First-principles data

crystal  symmetry  functional  net moment [μB per atom]
monoclinic Al₂TeSe₂  Cc, no. 9  r2SCAN+rVV10  0.00